Computed values

Calculations on Zn2GaO2N (Cmc21) with r²SCAN yield a main component V_zz of the EFG tensor at Zn of -5.23 ×10²¹ V/m², a quadrupole asymmetry parameter for zinc of 0.25, a size of the Zn NMR quadrupolar coupling C_Q of 15.4 MHz, a maximum zinc nuclear quadrupole resonance (NQR) frequency of 4.57 MHz, a main component V_zz of the EFG tensor at Ga of -8.00 ×10²¹ V/m² and a quadrupole asymmetry parameter for gallium of 0.64. Calculations on Pt2AuZn (P4/mmm) with r²SCAN yield an absorptive part of the interband relative permittivity at 3 eV of 11 and an absorptive part of the interband relative permittivity at 5 eV of 5.5. Calculations on Ba2Pt4GeSb3 (P-4m2) with r²SCAN yield a d_NN(Pt–Ge) of 2.64 angstrom, a d_NN(Pt–Sb) of 2.64 angstrom and a d_NN(Ba–Ge) of 3.52 angstrom. With HSE, we obtain for K3Pu2ZrSe6 (C2/m) a theoretical lowest direct bandgap of 0.27 eV. Calculations on CaAu3Ga (Pa-3) with r²SCAN yield a G of 30.1 GPa, a modulus of elasticity in tension of 78.9 GPa, a Poisson ratio (ν) of 0.31, a calculated density of 12 g/cm^3, a modulus of hydrostatic compression of 69.2 GPa and an elastic anisotropy (universal index) of 0.39. With r²SCAN+U, we obtain for Sr2CrNbO6 (C2/m) a distance to the convex hull of 0.0 meV atom⁻¹ and a calculated density of 5.63 g/cm^3. With r²SCAN, we obtain for Ni3InAs (Pmmn) a reflectance at 450 nm of 45 %, a reflectance at 550 nm of 46 %, a reflectance at 633 nm of 52 % and a reflectance at 650 nm of 54 %. With r²SCAN, we obtain for MgInCl3 (Pnma) a r2SCAN band gap before spin-orbit correction of 2.29 eV.